Simulation summary

With PBEsol + non-self-consistent spin-orbit coupling on rescaled r2SCAN geometries, we obtain for a suspended (001)-oriented film, 1.14 nm in thickness, of tantalum phosphide (I4₁md) (8 atomic layers, unlike faces with the top one Ta-terminated, with 9 N atoms/nm² adsorbed in an ordered layer on the top face, 300 K, current along the more conductive in-plane <100> axis) (remark: not checked against measurements; for the clean film: functionals differ widely on its moments) a ballistic conductance normalized to the clean-film value in the same crystallographic direction of 0.632.